Computed values

formula & space group & case & functional & remark & result \\
\hline
α-cristobalite SiO$_{2}$(101) surface with 4.9 single silanol groups per nm² & - & band of the Si-O stretch of O bonded to Hf and Si (mixed with the Hf-O stretch of O bonded to Hf and Si; one mode per cell) at the reacting site before the step O-HfCl3* + glycol → O-HfCl2(OCH2CH2OH)* + HCl (earlier: HfCl4 binds at O-H and loses Cl as HCl), cell area 1.6 nm² & r²SCAN+rVV10 & such values missed their lab check in r2SCAN+rVV10 & harmonic frequency 1031 1/cm; harmonic wavenumber with deuterium substituted for hydrogen 1033 1/cm \\
monoclinic InGaZnO$_{4}$ & P2/m, no. 10 & native O interstitial paired with Al at the Ga position, Ga and Zn ordered in rows, charge -2, C1 symmetry, local vibrational mode: the 3rd highest of 3 found about its light atoms & PBEsol at r²SCAN's lattice & its lab check passed, but had no case like this; the structure may be metastable in r2SCAN; may lie within the host's longitudinal optical band & harmonic vibrational frequency 679 1/cm \\
hydroxylated α-Al2O3(0001), with 15.3 bridging OH per nm² & - & band of the bend of OH bonded to three Al (the higher in wavenumber of 2 such; one mode per cell) at the reacting site after the step O-SiMe3* + AlMe3 → O-AlMe2* + SiMe4 (earlier: SiMe3(NMe2) binds at O-H and loses NMe2 as HNMe2), 1.4 nm² cell & DFT-PBEsol & such values missed their lab check in r2SCAN+rVV10; the product may have lower forms & harmonic frequency 1235 1/cm \\
otherwise H-covered Si(110) & - & band of the bend of SiH bonded to Ge and two Si (2 modes per cell) beside the reacting site before the step PH3(g) → PH2* + H* (at two bonded surface atoms (bare Ge and bare Ge)), 1.3 nm² cell & DFT-PBEsol & - & harmonic vibrational frequency (intensity-weighted average) 578 1/cm \\
bare ruthenium (0001) substrate & - & band of the antisymmetric deformation of CH3 bonded to N (mixed with the umbrella of CH3 bonded to N; the lower in wavenumber of 2 such; 4 modes per cell) at the reacting site after the step Ta(NMe2)5 → Ta(NMe2)4* + NMe2*, cell area 1.0 nm² & DFT-PBEsol & such values missed their lab check in r2SCAN+rVV10; another conformer than in r2SCAN+rVV10; the product may have lower forms & harmonic vibrational frequency (intensity-weighted average) 1300 1/cm \\
bare iridium (111) substrate & - & band of the symmetric C-H stretch of CH3 bonded to N (5 modes per cell) at the reacting site after the step Hf(NMe2)4 → Hf(NMe2)3* + NMe2*, cell area 1.0 nm² & rev-vdW-DF2 & such values missed their lab check in r2SCAN+rVV10; the product may have lower forms & harmonic vibrational frequency (intensity-weighted average) 2840 1/cm \\
β-Si$_{3}$N$_{4}$(10$\bar{1}$0) with 4.5 NH$_{2}$/nm² and 4.5 NH/nm² & - & band of the rock of CH3 bonded to Si (the highest in wavenumber of 3 such; 3 modes per cell) at the reacting site after the step N-H* + SiMe3(NMe2) → N-SiMe3* + HNMe2, cell area 1.3 nm² & DFT-PBEsol & such values missed their lab check in r2SCAN+rVV10; the product may have lower forms & harmonic vibrational frequency (intensity-weighted average) 827 1/cm \\
C-type Y$_{2}$O$_{3}$ & - & O vacancy paired with Al at the Y position, charge +2, C1 symmetry, local vibrational mode: the 3rd highest of 3 & PBEsol at r²SCAN's lattice & its lab check passed, but had no case like this; the structure may be metastable in r2SCAN; may lie within the host's longitudinal optical band & harmonic vibrational frequency 611 1/cm \\